Formula, Symmetry, Case, Theory, Remark, Result
AlY₆Te₂, P-62m, -, hybrid DFT (HSE06), -, DOS within ~0.2 eV of EF 1.025 states/eV per atom
SnPb₆Se₄Te₃, Cm, "neutral Te-on-Se antisite (TeSe) (site 2 of 4), supercell of 42 atoms", DFT-PBEsol, -, average nearest-neighbor outward relaxation at the defect site 0.105 Å; maximum atomic displacement in the host lattice 0.108 Å
(010)-oriented Nb₅Te surface, Cmmm, 6.9 Å thick layer, hybrid DFT (HSE06), -, calculated band gap 0.0 eV
GeSiCSn, Pmm2, -, MS1, -, DOS within ~0.2 eV of EF 0.158 states/eV per atom
Co₂Se₃, -, "slab cut parallel to the (0001) plane, approximately 10 Å thick", OFR2, "doubtful: the cells may differ in a second way, such as a distortion that only some of them made, so their differences needn't come from the stated change", DOS within ~0.2 eV of EF 0.615 states/eV per atom
eta-carbide-type Cu₃Ti₃O, -, "Ag incorporated on the Cu sublattice (AgCu) (6-fold site), sublattice concentration 1/12", DFT (r2SCAN), -, energy of substitution 0.7 eV
Na2CdSiS4, I-42m, -, HSEsol, -, V/N 20 Å³ per atom
YLiFr₂At₆, Fm-3m, "Se incorporated on the At sublattice (SeAt), sublattice concentration 1/24", DFT (r2SCAN), doubtful, energy of substitution 1.8 eV